tetragonal Fe8Nb3Zr [P-4m2, #115], element: Fe, hole: whole / r²SCAN, with a whole hole (remark: may be 1 to 2 eV off in a magnet with no gap) / first inflection of the Fe K edge with a whole hole: 7117.4 eV / first peak of the Fe K edge with a whole hole: 7129.7 eV / tallest peak of the Fe K edge with a whole hole: 7129.7 eV